Within r²SCAN, CrSe2 [P-3m1] (+1.5% biaxial strain in the (0001) plane, other dimensions held) is found to have an electronic density of states near the Fermi level (within about 0.2 eV) of 0.496 states/eV per atom, a mean Fermi velocity ⟨vF⟩ of 4.691 10⁵ m/s, a degree of spin polarisation around EF of 50.41 % and a largest local magnetic moment (spin contribution) of 2.878 Bohr magnetons.
hexagonal TiCu [P-6m2] (at p = 3 GPa) was studied in PBEsol, where its electronic density of states near the Fermi level (within about 0.2 eV) equals 1.029 states/eV per atom and its mean Fermi velocity ⟨vF⟩ equals 3.021 10⁵ m/s.
cubic Mg₂ZnPd [Fm-3m] was studied in r²SCAN, where its electronic density of states near the Fermi level (within about 0.2 eV) equals 0.290 states/eV per atom and its mean Fermi velocity ⟨vF⟩ equals 11.64 10⁵ m/s.
orthorhombic iron(III) niobate (FeNbO₄) [Cmmm] ((001) in-plane biaxial strain of +1%) was studied in PBEsol (remark: not the ground state; doubtful), where its electronic density of states near the Fermi level (within about 0.2 eV) equals 0.172 states/eV per atom and its degree of spin polarisation around EF equals -30.91 %.
rhombohedral VWN₂ [R-3m] (at p = 10 GPa) was studied in PBE (remark: doubtful), where its electronic density of states near the Fermi level (within about 0.2 eV) equals 0.747 states/eV per atom and its mean Fermi velocity ⟨vF⟩ equals 3.749 10⁵ m/s.
rhombohedral MgSnAs₂ [R3m] was studied in PBEsol (remark: doubtful), where its electronic density of states near the Fermi level (within about 0.2 eV) equals 0.071 states/eV per atom.
AlB3N2As2 [P3m1] (on the lattice of AlB3N2P2) was studied in LDA, where its electronic density of states near the Fermi level (within about 0.2 eV) equals 0.201 states/eV per atom.
Within LDA (VWN), cubic cadmium selenide (CdSe) [Fm-3m] (under uniaxial strain of +1.2% in the [111] direction) (remark: doubtful) is found to have an electronic density of states near the Fermi level (within about 0.2 eV) of 0.242 states/eV per atom.
Within LAK, monoclinic Pd₂Ni₂SiGe₃ [Pm] is found to have an electronic density of states near the Fermi level (within about 0.2 eV) of 0.341 states/eV per atom.
Within RPBE, tetragonal TiTaCo₆ [P4/mmm] (under uniaxial strain of +1.2% in the [100] direction) is found to have an electronic density of states near the Fermi level (within about 0.2 eV) of 1.187 states/eV per atom, an E(ε) − E(0) of 1.059 meV per atom and a uniaxial tensile stress (negative in compression) of 2.527 GPa.
Within PW91, titanium nitride (TiN) is found to have an electronic density of states near the Fermi level (within about 0.2 eV) of 0.431 states/eV per atom and a mean Fermi velocity ⟨vF⟩ of 6.904 10⁵ m/s.
monoclinic PdNi₃Pt₂Si₂ [Pm] was studied in SCAN, where its electronic density of states near the Fermi level (within about 0.2 eV) equals 0.478 states/eV per atom.